formula  case  functional  remark  base-10 logarithm of the uptake rate on Mo(110) relative to Si3N4 at 150 °C  base-10 logarithm of the uptake rate on Mo(110) relative to Si3N4 at 250 °C  base-10 logarithm of the uptake rate on Mo(110) relative to Si3N4 at 350 °C
bare Mo(110) versus amorphous Si3N4 with 4.3 NH2 and 4.3 NH per nm²  initial uptake of tetrakis(dimethylamido)molybdenum after the inhibitor (dimethylamino)trimethylsilane (100 Pa; a layer with a one-molecule gap in each cell wherever it stays), precursor at 10 Pa  transition-state theory on rev-vdW-DF2//r²SCAN+rVV10 (no better than guessing on published processes)  this method missed its lab check on sticking probabilities; first steps on ideal surfaces, not a film's selectivity; one patch of a glass that a learned potential made; the reference surface relaxed to a lower form; the slab has a lower form; this approach missed its lab check on selectivity; uptake on Mo(110) may be too high  7.3  7.2  7.1